crystal; symmetry; case; method; remark; result
the gas-phase reaction GaMe2(NEt2) → GaHMe2 + EtN=CHMe; -; -; transition-state theory on ωB97M-V//PBE0-D3(BJ); not checked against measurements; "log10 of the high-pressure-limit unimolecular rate constant k∞ in s⁻¹ at 200 °C -3.7; log10 of the high-pressure-limit unimolecular rate constant k∞ in s⁻¹ at 300 °C -0.7; log10 of the high-pressure-limit unimolecular rate constant k∞ in s⁻¹ at 400 °C 1.4"
InGaZnO4 with an amorphous structure; -; "O atom (neighbours Ga at 1.87 Å (which has 4 O), Zn at 1.89 Å (4 O), Zn at 1.96 Å (4 O); 2.54 Å from the defect) at an O vacancy (charge 0; the missing O was bonded to 1 In and 3 Zn; nearest metals In at 1.6 Å, Zn at 1.8 Å, Zn at 2.2 Å, Zn at 2.6 Å and In at 3.2 Å)"; LAK ΔSCF on r²SCAN geometries; "not checked against measurements; a learned potential made the glass"; O 1s chemical shift in binding energy, referenced to the average of all O sites in the defect-free film -0.44 eV
hydroxylated monoclinic HfO2(-111), with 2.3 terminal OH and 2.3 bridging OH per nm²; -; reaction O-H* + HfCp(NMe2)3 → O-Hf(NMe2)3* + CpH (first ligand exchange), 1.31 nm² cell; rev-vdW-DF2//r²SCAN+rVV10; not checked against measurements; "binding energy before reaction (negative if bound) -0.81 eV; E(separated products) − E(separated reactants) -2.21 eV; reaction energy from separated reactants to adsorbed products, before desorption -2.63 eV; ΔE_des of the gaseous product 0.42 eV"
In-Ga-O in the amorphous phase (In:Ga at. ratio 1:1); -; "O atom (bonded to 2 In and 1 Ga; 3.46 Å from the defect) at interstitial H (charge -1; as H on metal; nearest metals In at 1.7 Å, In at 2.0 Å, Ga at 3.2 Å, Ga at 3.5 Å and In at 3.5 Å)"; r2SCAN meta-GGA; "not checked against measurements; a learned potential made the glass; usually not the lowest form at this charge; includes a lasting rearrangement of the glass; without the cell's charged background, about 0.2 eV higher per unit of positive charge; with the core hole its sign may differ"; "initial-state O 1s core-level binding energy shift relative to the O average in the defect-free film -0.18 eV; O 1s binding energy shift in the initial-state approximation, relative to the same atom without the defect 0.20 eV"
bare Ru(0001); -; "reaction AlMe2(OiPr) → AlMe(OiPr)* + Me* (AlMe2(OiPr) = isopropoxodimethylaluminium) at a full inhibitor layer of acetic acid (bound by AcOH → C2H3O2* + ½ H2; 7.6 per nm²), less one molecule per cell,, 1.57 nm² cell, gas at 10 Pa"; transition-state theory on optB88-vdW//r²SCAN+rVV10; "not checked against measurements; from a constrained structure, not a true saddle; with estimated vibrations"; log10[k(250 °C)/s⁻¹] for the adsorbed precursor state reacting 3.2
4H-SiC; P63mc; V on C's site, 4H polytype, quasi-cubic (k) C site, neutral, 3 unpaired electrons, V relaxed off the site, like an interstitial beside a vacancy, averaged over directions; r²SCAN + T-matrix and Boltzmann transport; "this method missed its lab check; leaves out scattering by the defect's spin or reorientation"; "κph (T = 300 K, n_def = 1 × 10¹⁷ cm⁻³) 427 W/m-K; lattice thermal conductivity at 300 K for a defect concentration of 1 × 10¹⁸ cm⁻³ 411 W/m-K; κ_lat(300 K) at a defect concentration of 1×10¹⁹ cm⁻³ 324 W/m-K; κL at 300 K with 1 × 10²⁰ defects/cm³ 170 W/m-K"
low quartz (silica); -; B_Si-C_O pair, charge 0, spin 1/2, about C1 symmetry, nucleus: O with 1 B at 1.35 Å and 1 Si at 1.61 Å, 2.46 Å from the atom with the most spin; r²SCAN on HSE06 geometries; in a test radical the isotropic part was over 25% off the all-electron value; "¹⁷O isotropic hyperfine coupling constant -23.2 MHz; ¹⁷O axial hyperfine parameter b with A∥ = a + 2b -2.41 MHz"
the gas-phase reaction InH3(OMe2) → InH3 + Me2O; -; -; ωB97M-V//PBE0-D3(BJ); this method missed its lab check; "bond dissociation enthalpy, ΔH_298 57.1 kJ mol⁻¹; free energy change ΔG for the reaction at 298 K, 1 bar 21 kJ mol⁻¹; free energy change ΔG for the reaction at 500 K, 1 bar -5 kJ mol⁻¹; free energy change ΔG for the reaction at 700 K, 1 bar -30 kJ mol⁻¹"